Compound & Case & Method & Remark & Result \\
\hline
charge-compensated Ga-doped tetragonal ZrO$_2$ (P42/nmc) with Ga on 12.5% of cation sites and vacancies on 3.12% of O sites & zero pressure, one Zr$_{28}$Ga$_4$O$_{62}$ SQS & r2SCAN & not checked against measurements; the tetragonal cell is distorted, and is tetragonal only on average & shortest edge length of the pseudo-cubic unit cell 5.072 Å; intermediate pseudocubic lattice parameter 5.117 Å; largest pseudocubic lattice parameter 5.167 Å \\
the aqueous cleavage of the Zr-O bond of Zr(OH)2F-OZr(OH)3 (a cluster model of ZrO2) by H2O2 (keeping its O-O bond) & 3 further explicit waters, etchant at 1 mol/L, a path on which the metal first binds the new group & r2SCAN-D4/SMD//B3LYP-D4 & this method missed its lab check; includes the metal's uptake of water; the metal may hold too few waters; forms with a further bridge, which can be much lower, were left out & Gibbs free energy of association of the separated reactants into the reactant complex at 25 °C -52.0 kJ mol⁻¹; free energy of intermediate 1 (bond not yet cleaved, new ligand other than water bound to the metal) at 25 °C with respect to the separated reactants -59.7 kJ mol⁻¹; ΔG‡(TS2, H transfer) measured from the separated reactants at 25 °C -59.7 kJ mol⁻¹; Gibbs free energy of the second intermediate (bond intact, new non-water ligand on the metal) relative to the separated reactants at 25 °C -98.8 kJ mol⁻¹; relative Gibbs energy of TS3 (Zr-O scission, 25 °C, separated reactants = 0) -20.6 kJ mol⁻¹; Gibbs free energy of the product complex relative to the separated reactants at 25 °C -69.6 kJ mol⁻¹ \\
a-In-Zn-O (cation ratio In:Zn = 1:3) & O atom (bonded to 1 In and 3 Zn; to 2 In and 2 Zn without the defect; 2.03 Å from the defect) at an O vacancy holding one H (charge -1; as H on metal; the missing O was bonded to 1 In and 3 Zn; nearest metals Zn at 1.5 Å, Zn at 2.0 Å, Zn at 2.1 Å, In at 2.1 Å and In at 3.5 Å) & LAK on r2SCAN geometries & such values missed their lab check; a learned potential made the glass; it may ionize in a larger cell; metals trap two of the electrons, and in HSE06 such forms are almost never as stable as charge +1 & ¹⁷O quadrupole coupling C_Q (eQV_zz/h) -0.81 MHz \\
AlMe3 adsorbed on GaAs(100)-(2×2), ending in As-S pairs & molecular adsorbate, areal density 0.78 nm⁻² & HSE06-D3//r2SCAN+rVV10 & not checked against measurements; counts from the monomer, though the vapour can be largely dimers; at best metastable, as a reacted form is lower in r2SCAN+rVV10 & adsorbate binding energy E$_b$ (more negative = stronger binding) -1.13 eV \\
gas-phase dissociative electron attachment e⁻ + SnF(dmamp) → Sn(dmamp) + F⁻ & dmamp: 1-dimethylamino-2-methyl-2-propoxo & PBE0-D3(BJ)//ωB97X-D3(BJ) & not checked against measurements & thermochemical reaction threshold ΔE(0 K) 2.10 eV \\
NiSi(s) growth from Ni(PF$_3$)$_4$ and SiH$_2$Cl$_2$ vapors with 4 PF$_3$ and 2 HCl as gaseous by-products per formula unit & - & optB88-vdW//rev-vdW-DF2 & this method missed its lab check, putting depositions too far uphill & electronic contribution to the reaction energy 2.50 eV; ΔG$_{rxn}$ (200 °C, each gas at 1 bar) -0.58 eV; ΔG$_{rxn}$ (300 °C, each gas at 1 bar) -1.16 eV; ΔG$_{rxn}$ (400 °C, each gas at 1 bar) -1.73 eV \\
gas-phase negative ion formation via e⁻ + CF$_3$SH → CF$_3$S + H⁻ & parent molecule: trifluoromethanethiol & PBE0-D3(BJ)//ωB97X-D3(BJ) & not checked against measurements & thermochemical reaction threshold ΔE(0 K) 3.16 eV \\
amorphous Al$_2$O$_3$ with 7.2×10¹⁴ OH/cm² & reaction O-H* + MoCp2H2 → O-MoH2(C5H5)* + CpH (MoCp2H2 = bis(cyclopentadienyl)dihydridomolybdenum), slab cell with a surface area of 1.11 nm² & r2SCAN+rVV10 & not checked against measurements; one patch of a glass that a learned potential made; the slab has a lower form & ΔE, separated reactants → adsorbed products -0.05 eV; ΔE$_{rxn}$ (separated reactants → separated products) 0.65 eV; gaseous product desorption energy 0.71 eV \\